When the point defect La$_\text{Y}$ in yttrium rhodium hydride YRhH$_6$ (R$\bar{3}$m) (1 out of 8) is calculated with HISS, the theoretical max. energy gap near E$_F$ is 2.483 eV and the theoretical HOMO-LUMO energy gap ΔE$_{HL}$ is 2.483 eV.

When the rubidium thallium indium iodide RbTlIn$_2$I$_4$ (P2/m) is calculated with r2SCAN, the lattice constant a is 8.706 Å, the cell parameter along the b axis is 5.028 Å and the cell length c is 8.713 Å.

When a (10$\bar{1}$0)-oriented surface of magnesium gold arsenide Mg$_4$Au$_3$As (R$\bar{3}$m) (5.3 Å thin film) is calculated with MS-B86bl, the electron work function is 4.0 eV.

When a (110)-oriented surface of silver palladium tin fluoride Ag$_2$PdSnF$_8$ (P$\bar{1}$) (3.7 Å thin film) is calculated with HSE06, the electron affinity (EA) is 4.6 eV.

When intermetallic Cu$_{10}$Sn$_3$ (P6$_3$/m) is calculated with rev-vdW-DF2, the N(E) within ~0.4 eV of E$_F$ is 0.229 states/eV per atom.

When the gold tin antimonide AuSnSb$_2$ (Cmmm) is calculated with vdW-DF3-opt2, the theoretical band gap is 0.0 eV.

When a (101)-oriented surface of intermetallic Sc$_4$Zn (I4/mmm) (9.6 Å thin film) is calculated with PBEsol, the N(E) within ~0.2 eV of E$_F$ is 1.552 states/eV per atom.

When the point defect Sn$_\text{Mg}$ in intermetallic Ca$_4$MgIn$_3$ (R$\bar{3}$m) (1 out of 4) is calculated with r2SCAN, the lattice constant a is 5.448 Å, the cell length c is 26.69 Å, the average nearest-neighbor distance at the 14-coordinate dopant site is 3.562 Å and the per-atom volume change ΔV/V$_0$ is -0.524 %.

When a (010)-oriented surface of intermetallic TaW$_3$Mo$_4$ (Immm) (6.7 Å thin film) is calculated with PBEsol, the N(E) within ~0.2 eV of E$_F$ is 0.950 states/eV per atom.

When a (101)-oriented surface of Hg$_2$SiTe$_4$ (I$\bar{4}$2m) (11.1 Å thin film) is calculated with HISS, the electron affinity (EA) is 3.8 eV.

When a (010)-oriented surface of magnesium mercury zinc sulfide MgHgZnS$_3$ (Imm2) (6.0 Å thin film) is calculated with HSE06, the electron affinity (EA) is 3.6 eV.

We ran TM on the point defect Zr$_\text{Nb}^{0}$ in zirconium niobium oxide ZrNbO$_4$ (C2/m) (36-atom supercell, referenced to the pure elements) (remark: doubtful: it includes the strain energy of another functional's geometry) and found that its formation enthalpy is -2.4 eV.

When In$_3$PAs$_2$ (Imm2) is calculated with PBEsol (remark: without LO-TO splitting), the highest optical phonon frequency at Γ is 306 1/cm.

When zircon-type PrCrO$_4$ is calculated with SOGGA, the magnetic moment per atom is 0.5 μB/atom.

When Ga substituting for B in LaRu2In2B (P4/mmm) (1 in 4) is calculated with HSE06, the N(E) within ~0.4 eV of E$_F$ is 0.278 states/eV per atom.

When LaMn$_2$BSi$_2$ (P4/mmm) is calculated with v2-sregTM, the N(E) within ~0.4 eV of E$_F$ is 0.475 states/eV per atom, the spin polarization around the Fermi energy is -6.41 % and the maximum atom-resolved spin moment is 1.096 μB.